DFT results

Within r2SCAN50, ordered Cd0.2Hg0.8S0.4Se0.6 (R3m, no. 160) is found to have a calculated band gap of 2.44 eV.

ordered KMgAs0.5P0.5 (P21/m, no. 11) (2:2 superlattice) was studied in GW (G₀W₀@HSE06), where its calculated band gap equals 2.59 eV.